First-principles data

According to r2SCAN+rVV10, tetragonal Sr₂Fe₂OS₂Cl₂ (I4/mmm) has a DOS near EF (about ±0.2 eV) of 0.321 states/eV per atom, a DOS spin polarization near EF of -99.43 % and a largest on-site spin moment of 3.497 μB.
According to PET-MAD-S 1.6 (machine-learned potential), monoclinic Sn₅GeSi₄C₂ (Cm) (-2% (001) biaxial strain) has a cell volume per atom of 21.2 Å^3/atom.
According to GGA-PBEsol, trigonal Sc₃C₂ (P-3m1) (pressure: 15 GPa) has a min. optical phonon freq. at Γ (imag. as negative) of 191.6 cm⁻¹.
At the PET-MAD-S 1.6 (machine-learned potential) level, tetragonal Fr₂GeCl₄ (I4/mmm) shows a cell volume per atom of 34.5 Å^3/atom.
According to CHGNet 0.3.0 (machine-learned potential), orthorhombic VGa (Cmcm) (+1.5% (001) biaxial strain) has a min. optical phonon freq. at Γ (imag. as negative) of 38.86 cm⁻¹.
According to HLE17, tetragonal RbCs₂TeF (P4/mmm) has a conduction-band effective mass of 0.37 m_0.
At the SevenNet-0 (machine-learned potential) level, Ni6GeSi2 (P-62m) shows a formation energy from the elements of -0.45 eV/atom.
At the GGA-PBEsol level, orthorhombic BaLi₃ (Pmmm) shows a theoretical density of 2.201 g/cc, a ⟨dNN⟩ of 3.135 Å, a unit-cell parameter a of 3.862 Å, a cell length b of 3.913 Å, a unit cell dimension c of 7.894 Å and an avg. 1NN shell distance (Li site) of 3.418 Å.
According to HSE, monoclinic Cd₄Hg₂Se₂TeS₃ (C2) (pressure: 6 GPa) has a longest center-to-vertex distance in the Cd coordination polyhedron of 2.720 Å and a relative change in volume ΔV/V0 of -8.948 %.
According to PET-MAD-S 1.6 (machine-learned potential), Ti2Ge (P4/nmm) has a cell volume per atom of 16.4 Å^3/atom.
At the GFN1-xTB (tight binding) level, Cu2HgCl2Br2 (C2) shows a shear modulus (VRH average) of 7.22 GPa, an aggregate Young's modulus Y (VRH) of 18.71 GPa, a Poisson's ratio from the Hill-averaged bulk and shear moduli of 0.295, an aggregate compressional wave velocity VP of 2.258 km/s and a transverse elastic wave velocity in the polycrystal of 1.217 km/s.
According to GGA-PBEsol, tetragonal MgCuP (P4/nmm) has a min. optical phonon freq. at Γ (imag. as negative) of 123.2 cm⁻¹.
At the B3LYP+SOC level, KLiGeF6 (P312) shows a calculated smallest direct gap of 9.027 eV.
At the SevenNet-l3i5 (machine-learned potential) level, trigonal KIrTe₂ (P-3m1) shows a min. optical phonon freq. at Γ (imag. as negative) of 74.92 cm⁻¹.
At the HSE03 level, orthorhombic LaMn₂Ge₂N (Cmmm) (+2% (001) biaxial strain) shows a DOS near EF (about ±0.4 eV) of 0.414 states/eV per atom, a largest on-site spin moment of 3.877 μB, a strain energy Es of 6.835 meV atom⁻¹ and a ⟨σ∥⟩ (tension positive) of 3.065 GPa.
At the GGA-PBEsol level, tetragonal CsRbK₄Te₂H₂ (I4/mmm) shows a formation energy from the elements of -0.68 eV/atom.